{"formula": "Ba2InWO6", "sg": "I4/mmm", "xc": "r2SCAN + SOC", "magnetic anisotropy constant [MJ/m³]": -7.20, "magnetic anisotropy energy [meV per magnetic atom]": -6.4}
{"formula": "rhombohedral ScZrPSe", "sg": "R3m, rhombohedral", "xc": "r2SCAN meta-GGA", "states at the Fermi level per eV per atom of its element (Sc 3d)": 0.35, "states at the Fermi level per eV per atom of its element (Zr 4d)": 0.58, "states at the Fermi level per eV per atom of its element (P 3p)": 0.030, "states at the Fermi level per eV per atom of its element (Se 4p)": 0.039}
{"formula": "orthorhombic SrPtBi2", "sg": "Cmmm, orthorhombic", "xc": "r2SCAN+rVV10", "nearest neighbours (Pt–Bi) [Å]": 2.75, "nearest neighbours (Sr–Pt) [Å]": 3.11}
{"formula": "CsPa2O6", "sg": "Fd-3m", "xc": "r2SCAN meta-GGA", "absorption of a small sphere in water (400 to 700 nm) [μm²/μm³]": 3.9, "absorption of a small sphere in water (700 to 1350 nm) [μm²/μm³]": 13}